We ran r2SCAN+rVV10 on tetragonal LaYAg2Bi4 (space group No. 99) and found that its electrons per atom (filled shells, Ag 4d) is 9.8, its band centre from the Fermi level (filled shells, Ag 4d) is -4.87 eV, its electrons per atom (filled shells, Bi 6s) is 1.7, its band centre from the Fermi level (filled shells, Bi 6s) is -10.95 eV, its electrons per atom (filled shells, Bi 6p) is 3.5 and its band centre from the Fermi level (filled shells, Bi 6p) is -2.59 eV.